LAK on r2SCAN geometries run on amorphous In-Ga-O with In:Ga = 1:2, O atom (bonded to 2 In and 1 Ga at 1.78 to 2.13 Å), non-defective cell, melt-quench realization 3 (remark: such values missed their lab check; a learned potential made the glass) finished: C_Q (e²qQ/h) of ¹⁷O = 5.98 MHz
LAK on r2SCAN geometries run on a-InGaZnO (In:Ga:Zn = 1:4:1), H atom (of a hydroxyl; nearest O at 0.997 and 1.74 Å; its O has Ga at 1.97 Å (which has 5 O), In at 2.15 Å (6 O), Zn at 2.21 Å (5 O)) at interstitial H (charge +1; as a hydroxyl; nearest metals Zn at 2.5 Å, Ga at 2.6 Å, In at 2.6 Å, Ga at 2.8 Å and Ga at 2.8 Å) (remark: such values missed their lab check, which had only other elements; a learned potential made the glass; includes a lasting rearrangement of the glass) finished: ²H quadrupole coupling constant C_Q = 0.200 MHz, electric field gradient asymmetry parameter = 0.06
HSE run on cubic In2O3, Sn atom occupying an In lattice site complexed with a Zn atom occupying an In lattice site, charge +1, spin 1/2, on the In site with 6 O at a mean 2.19 Å and the In site with 6 O at a mean 2.19 Å, about C1 symmetry, nucleus: Zn with 4 O at 2.01 to 2.15 Å, part of the defect, 2.63 Å from the atom with the most spin (remark: a lower, rearranged state exists) finished: site spin magnetisation (Voronoi-cell integration) = 0.002 electrons, integrated s spin density inside the atomic PAW sphere = -0.005 electrons, site-projected net spin of p character (PAW sphere) = -0.004 electrons, d-orbital spin population in the atom's PAW sphere = 0.012 electrons
ωB97M-V/SMD//B3LYP-D4 run on intermediate in the aqueous cleavage of the Si-N bond of SiH(OH)2-NHSiH3 (a cluster model of silicon nitride) by HF with H3PO4, 3 further explicit waters, etchant at 1 mol/L, its parts already together, associative path; at this point: adduct finished: WBI of the Si–N bond to the leaving group = 0.38, intrinsic atomic orbital partial charge on the central silicon atom = 1.65 e, q_IAO(leaving N) = -0.94 e, Si–F Wiberg index for the newly created bond = 0.52
HSE run on hexagonal La2O3 [P-3m1, #164], Si atom occupying a La lattice site complexed with a H interstitial defect, charge +1, spin 1/2, about C1 symmetry, nucleus: La with 7 O at 2.40 to 2.85 Å, 3.84 Å from the atom with the most spin (remark: hardly checked against measurements for such a metal; this charge is never the stable one; probably depends on the cell's size; the orbital term is left out, and may be large; the isotropic part lacks core polarization) finished: lanthanum-139 principal hyperfine constant closest to zero = 26.6 MHz, lanthanum-139 principal hyperfine constant A2 (second largest in magnitude) = 28.3 MHz, eigenvalue of the ¹³⁹La hyperfine interaction tensor with the largest absolute value = 60.3 MHz
harmonic transition-state theory on r2SCAN+rVV10//rev-vdW-DF2 run on surface reaction CH2C_ads → CH2_ads + C_ads at the Al/Co-terminated (110) surface of CoAl (remark: the same calculation in rev-vdW-DF2 missed its lab check on barriers; the slab's lower magnetic state isn't used) finished: log10 of the reverse reaction rate per site in s⁻¹ at unit coverages and 300 °C = -2.5
PBEsol on rescaled r2SCAN geometries run on HfN [Fm-3m], free-standing 1.75 nm thick (110) film, 11 atomic layers, 300 K, current along [001] (remark: not checked against measurements) finished: ballistic conductance per unit width = 20.0 G₀/nm, G_ballistic/A = 0.888 ×10¹⁵ S/m², ballistic conductance per area normalized to the bulk value = 0.823, σ/σ_bulk (same constant τ) = 0.651, majority-spin fraction of the ballistic conductance = 52 %
HSE run on 4H-SiC [P63mc], B on C's site next to P on Si's site, 4H polytype, charge +1, spin 1/2, on the quasi-cubic site of C and the quasi-cubic site of Si, about C1 symmetry, nucleus: C with 4 Si at 1.87 to 1.89 Å, 3.14 Å from the atom with the most spin finished: isotropic HFCC for ¹³C = 2.31 MHz, ¹³C anisotropic hyperfine parameter b (A∥ = a + 2b) = 2.97 MHz, site spin magnetisation (Voronoi-cell integration) = 0.024 electrons, integrated s spin density inside the atomic PAW sphere = 0.001 electrons, site-projected net spin of p character (PAW sphere) = 0.015 electrons
RPBE//rev-vdW-DF2 run on bond scission in RuCl2(CO)3* to give RuCl2(CO)2* and CO* on Al-terminated RuAl(100) with a pre-existing H adlayer of 13.0 atoms per nm², periodic surface cell of 1.07 square nanometres (remark: the layer rearranges into a higher form than its reference, and a lower one may exist; it may split as it lands; the barrier may be too high, as the path starts above the reactants' lowest state) finished: ETS − EIS, with the adsorbed reactant as initial state = 0.71 eV
r²SCAN run on amorphous Ga-Zn-O with Ga:Zn = 2:1, Ga atom (bonded to 4 O; 3.94 Å from the defect) at an O vacancy (charge 0; the missing O was bonded to 2 Ga and 1 Zn; nearest metals Zn at 1.3 Å, Ga at 1.6 Å, Ga at 2.8 Å, Ga at 3.2 Å and Ga at 3.5 Å) (remark: such values missed their lab check; a learned potential made the glass; includes a lasting rearrangement of the glass) finished: C_Q (e²qQ/h) of ⁷¹Ga = -22.7 MHz, electric field gradient asymmetry parameter = 0.45
r²SCAN run on rhombohedral perovskite LaAlO3, Ti atom occupying an Al lattice site (remark: the spin is unsure) finished: number of unpaired electrons (q = +1) = 0.0, number of unpaired electrons (q = 0) = 1, number of unpaired electrons (q = -1) = 2, local magnetic moment on the Ti atom in charge state 0, within its PAW sphere = 0.78 μB, local magnetic moment on the Ti atom in charge state -1, within its PAW sphere = 1.20 μB
ωB97M(2) with measured sublimation enthalpies run on the reaction Cu(P(CH3)3)Cp(g) + [Al(CH3)2Cl]2(g) → Cu(s) + AlCp(g) + Al(CH3)Cl2(g) + P(CH3)3(g) + 3 CH3(g) (remark: the same calculation in ωB97M-V missed its lab check) finished: enthalpy of reaction at 298 K = 7.64 eV
r2SCAN on HSE06 geometries run on wurtzite AlN [P63mc, #186], Ge atom occupying an Al lattice site complexed with a Zn atom occupying an Al lattice site, charge +1, spin 1/2, about C1 symmetry, nucleus: Al with 4 N at 1.87 to 1.90 Å, 1.9 Å from the atom with the most spin, the lower in isotropic coupling's size of 2 such finished: e²qQ/h of ²⁷Al = 4.59 MHz, site spin magnetisation (Voronoi-cell integration) = -0.003 electrons
PBEsol on HSE06 geometries run on Hf1 O4 Si1 [I41/amd, #141], Al atom occupying a Si lattice site complexed with a P atom occupying a Si lattice site, charge -1, spin 1/2, about C1 symmetry, nucleus: Hf with 8 O at 2.10 to 2.27 Å, 3.49 Å from the atom with the most spin (remark: this charge is never the stable one) finished: site spin magnetisation (Voronoi-cell integration) = 0.015 electrons
HSE06 ΔSCF on r2SCAN geometries run on amorphous Ga-Zn-O with Ga:Zn = 1:2, O atom (neighbours Zn at 1.95 Å (which has 4 O), Zn at 1.95 Å (4 O), Zn at 1.99 Å (3 O), Zn at 2.06 Å (4 O); 2.98 Å from the defect) at an O vacancy (charge 0; the missing O was bonded to 1 Ga and 2 Zn; nearest metals Zn at 1.3 Å, Ga at 1.6 Å, Zn at 1.7 Å, Zn at 3.4 Å and Ga at 3.5 Å) (remark: not checked against measurements; a learned potential made the glass) finished: EB(O 1s) − ⟨EB(O 1s, defect-free film)⟩ = -0.95 eV
PBE0-D3(BJ)//ωB97X-D3(BJ) run on the reactant complex of the gas-phase protolysis Ti(CH3CH(CH3)O)4 + CH3OH → Ti(CH3CH(CH3)O)3(CH3O) + CH3CH(CH3)OH, singlet (remark: not checked against measurements) finished: relative enthalpy at 298 K (vs. separated reactants) = -30.4 kJ mol⁻¹